DFT results

r2SCAN+rVV10//rev-vdW-DF2 predicts that IrF6 adsorbed on Si-terminated IrSi(011) (axes b < a < c) precovered with 7.6 CH3 per nm² (supercell area of 1.57 nm²) (remark: the same calculation in rev-vdW-DF2 missed its lab check on clean surfaces; the layer rearranges into a higher form than its reference, and a lower one may exist) has an energy of adsorption (negative = exothermic) of -3.40 eV.